Simulation summary

| Compound | Space group | Case | Theory | Largest principal refractive index at 2000 nm |
|---|---|---|---|---|
| HgZnSeS | R3m, No. 160 | gap: HSE06, wavelength: 2000, height: 310 | r2SCAN+rVV10 with the gap of HSE06, with independent particles | 2.76 |